Computed values

[PBEsol] ZrTi2TaGe2 (P4mm), Hf substituting for Ti, 1 in 8: density of states N(E) averaged over approximately E_F ± 0.4 eV = 0.674 states/eV per atom
[r²SCAN] rhombohedral PdV3N (No. 166): density of states N(E) averaged over approximately E_F ± 0.4 eV = 0.946 states/eV per atom
[HISS] orthorhombic In6Rh5 (No. 71), Pb_{In} (12-fold site), x_Pb = 16.7%: density of states N(E) averaged over approximately E_F ± 0.4 eV = 0.300 states/eV per atom
[LDA] tetragonal AgPdRb2F6 (No. 139), neutral Rb_{i}, supercell size: 30 atoms: density of states N(E) averaged over approximately E_F ± 0.4 eV = 0.228 states/eV per atom
[PBEsol] FeAl (Pm-3m), Hf substituting for Fe, 1 in 16: density of states N(E) averaged over approximately E_F ± 0.4 eV = 1.076 states/eV per atom, spin polarization P close to the Fermi level = -50.73 %, maximum site-projected spin moment = 0.603 μB
[r²SCAN] hexagonal Ag7Au4 (No. 187), neutral Au_{Ag} (11-fold site), supercell size: 33 atoms: density of states N(E) averaged over approximately E_F ± 0.4 eV = 0.265 states/eV per atom
[HSE06] monoclinic PtHf10Sb5 (No. 5), neutral V_{Hf} (15-fold site), supercell size: 32 atoms: density of states N(E) averaged over approximately E_F ± 0.4 eV = 0.520 states/eV per atom
[HSE06] SrPt2B (P3212), Cl substituting for B, 1 in 9: density of states N(E) averaged over approximately E_F ± 0.4 eV = 0.260 states/eV per atom
[SOGGA] tetragonal PdHf4 (No. 139), Nb_{Hf} (13-fold site), substitution level 1/20: density of states N(E) averaged over approximately E_F ± 0.4 eV = 1.002 states/eV per atom
[r²SCAN] orthorhombic Mo8TaTi3 (No. 71), Pb_{Mo} (next to 9 Mo, 2 Ta and 3 Ti), substitution level 1/24: density of states N(E) averaged over approximately E_F ± 0.4 eV = 0.718 states/eV per atom
[PBEsol] A15 PdV3, In_{V}, substitution level 1/24: density of states N(E) averaged over approximately E_F ± 0.4 eV = 1.224 states/eV per atom
[LDA] tetragonal ZnAuPd6 (No. 123): density of states N(E) averaged over approximately E_F ± 0.4 eV = 0.956 states/eV per atom
[PBEsol] orthorhombic CuAg3Ba4 (No. 25), neutral C_{i}, supercell size: 32 atoms: density of states N(E) averaged over approximately E_F ± 0.4 eV = 0.705 states/eV per atom
[HSE06] orthorhombic Ga3In3PSb5 (No. 25), neutral P_{Sb} (site 1 of 3), supercell size: 24 atoms: density of states N(E) averaged over approximately E_F ± 0.4 eV = 0.030 states/eV per atom
[r²SCAN] triclinic ReZrSe4 (No. 2), neutral V_{Re}, supercell size: 36 atoms: density of states N(E) averaged over approximately E_F ± 0.4 eV = 0.426 states/eV per atom
[HSE06] orthorhombic IrFeB (No. 43), neutral V_{B}, supercell size: 24 atoms: density of states N(E) averaged over approximately E_F ± 0.4 eV = 0.283 states/eV per atom, spin polarization P close to the Fermi level = -37.26 %, total spin magnetic moment of the cell = 25.88 μB, maximum site-projected spin moment = 3.378 μB